crystal; space group; method; theoretical lowest direct bandgap [eV]
Ag3AsS4 (silver tetrathioarsenate); Pmn2_1, No. 31; r2SCAN; 0.85